First-principles data

Crystal	System	Method	Remark	N doping energy relative to HF and NH3 as reactants and H2O as product [eV per N]
a free-standing (001) film of 6 cation layers cut from monoclinic (P21/c) Hf0.5Zr0.5O2	Hf and Zr in alternate planes, 2×1 cell, bare, doped with 1 N for O and 1 F for O per 53 Å² cell, dopants in the middle layers	one-shot HSE06 on r2SCAN+rVV10 orbitals and geometries	not checked against measurements	1.759